Calculated properties

- monoclinic MgPbBaO2Br2 (No. 8): DFT (r2SCAN) electron effective mass m* 0.72 m_e
- tetragonal MgPb4S3Se2 (No. 107): DFT (r2SCAN) electron effective mass m* 0.28 m_e
- tetragonal Al3CuP2S2 (No. 115): AK13 electron effective mass m* 0.54 m_e
- monoclinic PbTl2I3Cl (No. 8): hybrid DFT (HSE06) electron effective mass m* 0.50 m_e
- orthorhombic MoYN3 (No. 63): mBEEF electron effective mass m* 0.88 m_e
- KAlS2 (R-3m): SCAN electron effective mass m* 0.41 m_e
- monoclinic Rb2SBr4I2 (No. 12): hybrid DFT (HSE06) (remark: doubtful) electron effective mass m* 0.30 m_e
- trigonal HgBe3S3Se (No. 156): r²SCAN+SOC electron effective mass m* 0.35 m_e
- tetragonal ScInB2As4 (No. 121): hybrid DFT (HSE06) electron effective mass m* 0.33 m_e
- Cd2Zn3S3Te2 (R3m): hybrid DFT (HSE06) electron effective mass m* 0.16 m_e
- Li2NaAuO (P4/mmm): DFT (r2SCAN) electron effective mass m* 0.33 m_e
- Li2InGaS3Se (P1): DFT-PBEsol electron effective mass m* 0.28 m_e
- Mg4SbPN6 (Cm): LAK electron effective mass m* 0.35 m_e
- rhombohedral Zn3CdSe3Te (No. 160): DFT-PBEsol electron effective mass m* 0.08 m_e
- Rb2GeF6 (Fm-3m), on the lattice of Cs2GeF6: DFT (r2SCAN) electron effective mass m* 0.63 m_e
- hexagonal BeRbSb (No. 187): mTASK (remark: doubtful) electron effective mass m* 0.52 m_e
- Na2CdZn3AlGaSe8 (P1): DFT-PBEsol electron effective mass m* 0.14 m_e
- tetragonal SnInCuTe4 (No. 82): DFT (r2SCAN) (remark: doubtful) electron effective mass m* 0.51 m_e
- tetragonal YLiTe2 (No. 141): DFT (r2SCAN) electron effective mass m* 0.34 m_e
- Cs3Rb2AuSb2 (R-3m): rev-vdW-DF2 electron effective mass m* 0.18 m_e
- monoclinic CaHOAt (No. 12): DFT-PBEsol electron effective mass m* 0.23 m_e
- triclinic In2IBr (No. 2): HSE06+D3(BJ) (remark: doubtful: it relaxed to a cell whose proportions differ from the given one's by over 8%) electron effective mass m* 0.03 m_e
- monoclinic PdRb2SeS (No. 12): r²SCAN+D3(BJ) (remark: doubtful) electron effective mass m* 0.72 m_e
- monoclinic SrGe2Cl6 (No. 12): rVV10 electron effective mass m* 0.60 m_e